DFT results

Cu9Sn8Bi3 [R-3m] was studied in r²SCAN+rVV10, where its ρ equals 8.89 g/cm³, its energy relative to the most stable decomposition products equals 44 meV/atom, its cohesive energy equals 3.60 eV per atom and its total DOS at the Fermi energy equals 0.34 per eV per atom.
Within r²SCAN, SrBe2SiO5 [P31c] is found to have a K0 of 150 GPa.
MgSc6C2O6 [Cmcm] was studied in r²SCAN, where its ρ equals 3.96 g/cm³, its energy relative to the most stable decomposition products equals 95 meV/atom and its cohesive energy equals 6.61 eV per atom.
Within r²SCAN, the (11-22) facet of HfTi2Mo3C6 [P6_3/mcm] is found to have a vacuum work function of 4.58 eV.
Within HSE06, Be2Ga5P5Se2 [R3m] is found to have a calculated energy gap of 2.21 eV.
EuCu11SiO4(PO4)3 [Cm] was studied in HSE06, where its calculated minimum direct band gap equals 1.18 eV.
Mg9PtAu8Sn5Ge4 [I-4m2] was studied in r²SCAN, where its magnetization M equals 0.00 μ_B/atom.
AgHg2InS4 [I-42m] was studied in r²SCAN+rVV10, where its ρ equals 6.27 g/cm³, its energy relative to the most stable decomposition products equals 23 meV/atom and its cohesive energy equals 2.83 eV per atom.